At the DFT-r2SCAN level, full-Heusler Rh₂MnSn shows a magnetisation of 0.96 T, a size of the spin polarisation at Fermi level of 64 % and a lead of parallel spins over the best other order of 60 meV per magnetic atom. As measured, it has a saturation moment per atom of 0.775 μB (L2_1).
According to DFT-r2SCAN, monoclinic LiBaInSb₂ (space group P2/m) (NM calculation) has a density of 5.17 g/cm³ and a cohesive energy of 3.06 eV/atom.
At the DFT-r2SCAN level, tetragonal Li₂PdF₅ (space group I4/m) shows a magnetic moment of 0.00 μB per atom.
At the DFT-HSE06 level, triclinic K₂Au₂SnS₄ (space group P1̄) shows a calculated band gap of 2.67 eV. Experiment gives it a band gap of 2.75 eV (triclinic).
According to DFT-r2SCAN, tetragonal Nb₂Co₄AlSi (space group P4/mmm) has a largest atomic moment of 1.32 μB, a magnetisation of 0.57 T, a size of the spin polarisation at Fermi level of 89 % and a lead of parallel spins over the best other order of 162 meV per magnetic atom.
According to DFT-HSE06, tetragonal ScOF (space group I4̄m2) has a calculated band gap of 5.58 eV.
According to DFT-HSE06, orthorhombic PbBiO₂Br (space group Cmcm) has a calculated least direct gap of 3.02 eV and a calculated band gap with spin-orbit coupling of 2.55 eV. In experiments on PbBiO2Br (I4/mmm), the band gap is 2.47 eV.
According to DFT-HSE06, tetragonal SnBr₂F₂ (space group I4/mmm) has a calculated band gap of 2.79 eV.
At the DFT-r2SCAN level, orthorhombic MoMn₃B₄ (space group Imm2) shows a formation energy of -0.46 eV per atom.
According to HSE06 with spin-orbit coupling, tetragonal TlAgTe₂ (space group I4̄2d) has a narrowing of HSE06's band gap by spin-orbit coupling of 0.07 eV.
At the r²SCAN+U level, delafossite CuCoO2 (space group R-3m) shows a density of 6.54 g/cm³ and an energy above competing phases of -11 meV/atom.
According to r²SCAN+D4, orthorhombic C₂N₂S (space group Cmcm) has a formation energy of 0.65 eV per atom.
At the DFT-PBE level, monoclinic ScAsO₄ (space group P2₁/c) shows a volume of 10.8 Å³ per atom.
According to r²SCAN+U, trigonal FeO(OH) (space group P31m) has a magnetic moment of 0.42 μB per atom.
At the r²SCAN+rVV10 level, orthorhombic PbReO₄Cl (space group Pmn2₁) shows a magnetic moment of 0.00 μB per atom.
At the r²SCAN+rVV10 level, triclinic Cd₈Mn₅I₂₆ (space group P1̄) shows a volume of 36.4 Å³ per atom.